DFT results

Q: What does HSE give for Fr3SbTe3 in R3m?
A: The computed least direct gap is 1.93 eV and the computed band gap with spin-orbit coupling is 1.66 eV.

Task: estimate the HSE result for As2O5 in C2/c.
Answer: computed least direct gap 3.90 eV and computed band gap with spin-orbit coupling 3.89 eV

Task: estimate the HSE result for SnCrF7 in Imma.
Answer: computed least direct gap 5.60 eV

Q: What does HSE give for Al3In3SiS8 in P222?
A: The computed least direct gap is 1.20 eV.